Task: estimate the DFT-LDA result for Rb2MgICl3 [Immm, #71] (remark: doubtful: the cell and its end members may not have kept one structure).
Answer: energy of mixing from Rb2MgI4 and Rb2MgCl4 in the I4/mmm structure 81.83 meV/atom

Q: What does DFT (r2SCAN) give for Rb2MgI3Cl [Immm, #71] (remark: doubtful: the cell and its end members may not have kept one structure)?
A: The energy of mixing from Rb2MgI4 and Rb2MgCl4 in the I4/mmm structure is -13.51 meV/atom.